DFT results

According to DD-PBE0 on HSE06 geometries, a complex of a silver atom occupying a zinc lattice site and a zinc monovacancy in wurtzite ZnO (space group #186) (charge +1, spin 1, about C1 symmetry, nucleus: Zn with 4 O at 1.94 to 2.02 Å, 3.97 Å from the atom with the most spin) (remark: the ground state is unsure; the isotropic part lacks core polarization) has an isotropic ⁶⁷Zn hyperfine coupling a of -10.6 MHz and an axial ⁶⁷Zn hyperfine coupling b (A∥ = a + 2b) of -1.07 MHz.

According to r2SCAN on HSE06 geometries, a complex of a lithium atom occupying an aluminum lattice site and a zinc atom occupying an aluminum lattice site in 2H-AlN (charge 0, spin 3/2, about Cs symmetry, nucleus: Zn with 4 N at 1.98 to 2.04 Å, part of the defect, 3.78 Å from the atom with the most spin) (remark: the isotropic part lacks core polarization) has an isotropic ⁶⁷Zn hyperfine coupling a of -12.4 MHz and an axial ⁶⁷Zn hyperfine coupling b (A∥ = a + 2b) of 2.47 MHz.

At the PBEsol on HSE06 geometries level, a zinc atom occupying a tin lattice site in rutile SnO2 (space group #136) (charge -1, spin 1/2, about Cs symmetry, nucleus: Zn with 6 O at 2.01 to 2.28 Å, part of the defect, 2.28 Å from the atom with the most spin) (remark: the isotropic part lacks core polarization) shows an isotropic ⁶⁷Zn hyperfine coupling a of -6.74 MHz and an axial ⁶⁷Zn hyperfine coupling b (A∥ = a + 2b) of -0.08 MHz.

At the HSE06 level, a vanadium atom occupying a gallium lattice site in monoclinic InGaZnO4 (space group #10) (Ga and Zn ordered in rows, charge 0, spin 1, about Cs symmetry, nucleus: Zn with 4 O at 1.98 to 2.00 Å, 3.18 Å from the atom with the most spin, mean of 2 alike) (remark: the isotropic part lacks core polarization) shows an isotropic ⁶⁷Zn hyperfine coupling a of 4.07 MHz and an axial ⁶⁷Zn hyperfine coupling b (A∥ = a + 2b) of 0.17 MHz.

At the r2SCAN on HSE06 geometries level, a complex of a magnesium atom occupying a gallium lattice site and a zinc atom occupying a gallium lattice site in beta-Ga2O3 (space group #12) (charge -1, spin 1/2, on the Ga site with 4 O at a mean 1.84 Å and the Ga site with 6 O at a mean 2.00 Å, about C1 symmetry, nucleus: Zn with 4 O at 1.89 to 1.99 Å, part of the defect, 1.99 Å from the atom with the most spin) (remark: the isotropic part lacks core polarization) shows an isotropic ⁶⁷Zn hyperfine coupling a of -14.1 MHz and an axial ⁶⁷Zn hyperfine coupling b (A∥ = a + 2b) of -2.51 MHz.

At the r2SCAN on HSE06 geometries level, Zn on Hf's site in HfZrO4 (space group Pc) (polar orthorhombic phase, Hf and Zr in alternate (001) planes, charge -1, spin 1/2, about C1 symmetry, nucleus: Zn with 6 O at 2.09 to 2.26 Å, part of the defect, 2.09 Å from the atom with the most spin) (remark: this charge is never the stable one; the isotropic part lacks core polarization) shows an isotropic ⁶⁷Zn hyperfine coupling a of -16.4 MHz and an axial ⁶⁷Zn hyperfine coupling b (A∥ = a + 2b) of 0.94 MHz.

At the HSE06 level, a complex of a magnesium atom occupying an aluminum lattice site and a zinc atom occupying an aluminum lattice site in corundum (Al2O3) (charge 0, spin 1, about C1 symmetry, nucleus: Zn with 6 O at 1.92 to 2.24 Å, part of the defect, 2.24 Å from the atom with the most spin) (remark: the isotropic part lacks core polarization) shows an isotropic ⁶⁷Zn hyperfine coupling a of -55.1 MHz and an axial ⁶⁷Zn hyperfine coupling b (A∥ = a + 2b) of -5.34 MHz.

According to PBEsol on HSE06 geometries, a complex of a zinc atom occupying a gallium lattice site and a zinc atom occupying a gallium lattice site in hexagonal GaN (charge -1, spin 1/2, about Cs symmetry, nucleus: Zn with 4 N at 1.99 to 2.06 Å, part of the defect, 2.06 Å from the atom with the most spin, mean of 2 alike) (remark: the isotropic part lacks core polarization) has an isotropic ⁶⁷Zn hyperfine coupling a of -16.6 MHz and an axial ⁶⁷Zn hyperfine coupling b (A∥ = a + 2b) of 4.70 MHz.

At the DD-PBE0 on HSE06 geometries level, a complex of a zinc atom occupying a gallium lattice site and a phosphorus monovacancy in zinc-blende GaP (space group #216) (charge +1, spin 1/2, about C3v symmetry, nucleus: Zn with 3 P at 2.30 Å, part of the defect, 4.32 Å from the atom with the most spin) (remark: this charge is never the stable one; the isotropic part lacks core polarization) shows an isotropic ⁶⁷Zn hyperfine coupling a of 2.51 MHz and an axial ⁶⁷Zn hyperfine coupling b (A∥ = a + 2b) of 1.14 MHz.

At the HSE06 level, a complex of a nitrogen atom occupying an oxygen lattice site and a zinc atom occupying an indium lattice site in cubic In2O3 (charge +3, spin 1/2, on the In site with 6 O at a mean 2.19 Å, about C1 symmetry, nucleus: Zn with 1 N at 1.93 Å and 3 O at 1.93 to 1.95 Å, part of the defect, 1.93 Å from the atom with the most spin) (remark: the isotropic part lacks core polarization) shows an isotropic ⁶⁷Zn hyperfine coupling a of 15.3 MHz and an axial ⁶⁷Zn hyperfine coupling b (A∥ = a + 2b) of 4.92 MHz.